First-principles data

Task: estimate the optB88-vdW//r²SCAN+rVV10 result for the reaction [C6H17N2Si]* + HfCp2Cl2 → Cl* + [C6H17N2Si]Hf(C5H5)2Cl* (HfCp2Cl2 = dichlorobis(cyclopentadienyl)hafnium) at a full inhibitor layer of bis(dimethylamino)dimethylsilane (bound by SiMe2(NMe2)2 → SiC6H17N2* + ½ H2; 1.9 per nm²) on clean (0001) surface of ruthenium (A = 1.57 nm² per cell) (remark: not checked against measurements; from a constrained structure, not a true saddle; the true top may be higher).
Answer: E_TS − E(separated reactants) 1.02 eV and activation energy E_a referenced to the adsorbed state 1.83 eV

Task: estimate the optB88-vdW//r²SCAN+rVV10 result for the reaction Ta(NMe2)5 → Ta(NMe2)4* + NMe2* (Ta(NMe2)5 = pentakis(dimethylamido)tantalum) at a full inhibitor layer of acetic acid (bound by AcOH → C2H3O2* + ½ H2; 7.4 per nm²), less one molecule per cell, on clean (110) surface of tungsten (A = 1.48 nm² per cell) (remark: not checked against measurements; from a constrained structure, not a true saddle; the inhibitors move aside, over an unknown barrier).
Answer: E_TS − E(separated reactants) 5.97 eV, activation energy E_a referenced to the adsorbed state 6.76 eV and change in transition-state energy due to the inhibitor (inhibited − uninhibited, most favorable site on each) 7.91 eV

Q: What does r²SCAN+rVV10 give for the reaction N-H* + Hf(NMe2)4 → N-Hf(NMe2)3* + HNMe2 (Hf(NMe2)4 = tetrakis(dimethylamido)hafnium) at a full inhibitor layer of benzotriazole (bound by benzotriazole + NH2* → C6H4N3* + NH3; 3.4 per nm²) on amorphous Si3N4, surface groups: 4.3 NH2/nm² + 4.3 NH/nm² (A = 1.16 nm² per cell) (remark: not checked against measurements; from a constrained structure, not a true saddle; its edge-sharing tetrahedra may be unusually reactive; one patch of a glass that a learned potential made; the slab has a lower form)?
A: The E_TS − E(separated reactants) is 3.29 eV, the activation energy E_a referenced to the adsorbed state is 4.03 eV and the change in transition-state energy due to the inhibitor (inhibited − uninhibited, most favorable site on each) is 4.21 eV.

Q: What does r²SCAN+rVV10 give for the reaction O-[C8H11O2Si]* + HfCp(NMe2)3 → O-Hf(C5H5)(NMe2)2* + [C8H11O2Si]NMe2 (HfCp(NMe2)3 = (cyclopentadienyl)tris(dimethylamido)hafnium) at a full inhibitor layer of trimethoxy(phenyl)silane (bound by SiPh(OMe)3 + H* → SiC8H11O2* + CH4O; 2.1 per nm²) on amorphous SiO2 surface bearing 4.1 OH groups per nm² (A = 1.45 nm² per cell) (remark: not checked against measurements; one patch of a glass that a learned potential made; the slab has a lower form)?
A: The E_TS − E(separated reactants) is 1.59 eV, the activation energy E_a referenced to the adsorbed state is 2.37 eV, the final-state energy with products adsorbed, relative to reactants at infinite separation is 0.73 eV and the overall energy change of reaction from isolated reactants to isolated products is -0.16 eV.

Q: What does r²SCAN+rVV10 give for the reaction O-H* + Hf(MeCp)2Me(OMe) → O-Hf(MeCp)2Me* + MeOH (Hf(MeCp)2Me(OMe) = methoxo(methyl)bis(methylcyclopentadienyl)hafnium) at a full inhibitor layer of aniline (bound by aniline + OH* → C6H6N* + H2O; 4.2 per nm²) on amorphous HfO2 surface bearing 6.7 OH groups per nm² (A = 1.19 nm² per cell) (remark: not checked against measurements; a surface atom is drawn up, over an unknown barrier; from a constrained structure, not a true saddle; one patch of a glass that a learned potential made)?
A: The E_TS − E(separated reactants) is 2.94 eV, the activation energy E_a referenced to the adsorbed state is 3.75 eV and the change in transition-state energy due to the inhibitor (inhibited − uninhibited, most favorable site on each) is 3.65 eV.

Q: What does PBE0-D3(BJ) on r²SCAN+rVV10 geometries give for the reaction Si-C + HBr → Si-Br + H-C of one molecule with one Si-C bond in amorphous SiBCN with 8 at.% H (Si28B24N54C8H10 model) (single site chosen for a low-energy transition state: bond length 1.93 Å, Si under attack with 3 N and 1 C neighbors, departing C with 2 B and 2 Si neighbors and angles to the bond of 95°, 112° and 129°) (remark: barely checked against measurements; the glass is a bond-switching model; this glass's gap and easiest reactions may be those of defects; probably about 0.2 eV too low, to judge by coupled cluster on molecules)?
A: The E_TS (vs. free gas + empty glass) is 0.95 eV and the barrier to reaction from the molecule's energetically most favourable state beside the bond is 1.55 eV.

Q: What does optB88-vdW//r²SCAN+rVV10 give for the reaction [C4H9S]* + Ru(EtCp)2 → EtCp* + [C4H9S]Ru(EtCp) (Ru(EtCp)2 = bis(ethylcyclopentadienyl)ruthenium) at a full inhibitor layer of butanethiol (bound by BuSH → C4H9S* + ½ H2; 6.1 per nm²) on clean (111) surface of copper (A = 1.48 nm² per cell) (remark: not checked against measurements; a surface atom is drawn up, over an unknown barrier; an inhibitor lifts off the surface, over an unknown barrier; includes a rearrangement of the surface; the top may be a constrained point on the way into the layer)?
A: The E_TS − E(separated reactants) is 3.05 eV.

Task: estimate the HSE06-D3(BJ)//r²SCAN+rVV10 result for the reaction HfCl4 → HfCl3* + Cl* at a full inhibitor layer of aniline (bound by aniline + OH* → C6H6N* + H2O; 4.3 per nm²), less one molecule per cell, on amorphous InGaZnO4 surface bearing 6.9 OH groups per nm² (A = 1.16 nm² per cell) (remark: not checked against measurements; from a constrained structure, not a true saddle; one patch of a glass that a learned potential made; the slab has a lower form).
Answer: E_TS − E(separated reactants) -0.72 eV, activation energy E_a referenced to the adsorbed state 0.66 eV and change in transition-state energy due to the inhibitor (inhibited − uninhibited, most favorable site on each) 1.14 eV

Q: What does rev-vdW-DF2//r²SCAN+rVV10 give for the reaction [C6H5N]H* + Mo(NMe2)4 → [C6H5N]Mo(NMe2)3* + HNMe2 (Mo(NMe2)4 = tetrakis(dimethylamido)molybdenum) at a full inhibitor layer of aniline (bound by aniline + OH* → C6H6N* + H2O; 4.5 per nm²), less one molecule per cell, on amorphous Al2O3 with 7.2 OH per nm² (1.11 nm² cell) (remark: not checked against measurements; an unconfirmed saddle; its electronic state is in doubt; one patch of a glass that a learned potential made; the slab has a lower form)?
A: The E_TS − E(separated reactants) is 1.92 eV and the activation energy E_a referenced to the adsorbed state is 2.53 eV.

Task: estimate the optB88-vdW//r²SCAN+rVV10 result for the reaction [C4H10O3P]* + Ru(tmm)(CO)3 → [C4H10O3P]Ru(tmm)(CO)2* + CO (Ru(tmm)(CO)3 = tricarbonyl(trimethylenemethane)ruthenium) at a full inhibitor layer of butylphosphonic acid (bound by BuPO3H2 → PC4H10O3* + ½ H2; 5.6 per nm²), less one molecule per cell, on TiN (100), bare (A = 1.78 nm² per cell) (remark: not checked against measurements; from a constrained structure, not a true saddle).
Answer: E_TS − E(separated reactants) 3.42 eV and activation energy E_a referenced to the adsorbed state 4.11 eV

Task: estimate the optB88-vdW//r²SCAN+rVV10 result for the reaction MoOCl4 → MoCl4* + O* at a full inhibitor layer of butylphosphonic acid (bound by BuPO3H2 → PC4H10O3* + ½ H2; 5.9 per nm²) on clean (110) surface of molybdenum (A = 1.54 nm² per cell) (remark: not checked against measurements; its electronic state is in doubt; other bonds change too; the inhibitors move aside, over an unknown barrier; the top may be a constrained point on the way into the layer).
Answer: E_TS − E(separated reactants) 7.15 eV and change in transition-state energy due to the inhibitor (inhibited − uninhibited, most favorable site on each) 12.75 eV

Q: What does r²SCAN+rVV10 give for the reaction Si-N + H2O → Si-OH + H-N of one molecule with one Si-N bond in Si52N56H16 supercell representing Si-rich amorphous SiN:H with 13 at% H (single representative site, d(Si–N) = 1.75 Å, attacked Si coordination: 1 H + 3 N, leaving N coordination: 3 Si, ∠Si–N–Si = 108° and 125° to the breaking bond) (remark: barely checked against measurements; the glass is a bond-switching model; probably about 0.2 eV too low, to judge by coupled cluster on molecules; the attacked bond doesn't fully break)?
A: The E_TS (vs. free gas + empty glass) is 1.25 eV.

Task: estimate the r²SCAN+rVV10 result for the reaction Ru(tmm)(CO)3 → Ru(tmm)(CO)2* + CO (Ru(tmm)(CO)3 = tricarbonyl(trimethylenemethane)ruthenium) at a full inhibitor layer of acetylacetone (enol) (bound by Hacac + OH* → C5H7O2* + H2O; 2.8 per nm²) on OH-covered wurtzite CoO(0001) (5.7 bridging OH/nm²) as a model for the native oxide on Co (A = 1.40 nm² per cell) (remark: not checked against measurements; a higher saddle may lie on the way).
Answer: E_TS − E(separated reactants) 2.20 eV, activation energy E_a referenced to the adsorbed state 2.80 eV and change in transition-state energy due to the inhibitor (inhibited − uninhibited, most favorable site on each) 1.51 eV

Task: estimate the PBE0-D3(BJ) on r²SCAN+rVV10 geometries result for the reaction P-O + H2 → P-H + H-O of one molecule with one P-O bond in P2O5-SiO2 glass with an atomic ratio Si:P of 8:1 (model composition Si32P4O74) (site selected as typical, P–O distance 1.59 Å, first shell of 4 O for the attacked P and 2 P for the leaving O, P–O–P = 133°) (remark: barely checked against measurements; the glass is a bond-switching model; probably about 0.2 eV too low, to judge by coupled cluster on molecules; the highest of 2 saddles; the H passes by way of another atom; a higher saddle may lie on the way).
Answer: E_TS (vs. free gas + empty glass) 2.35 eV and barrier to reaction from the molecule's energetically most favourable state beside the bond 2.45 eV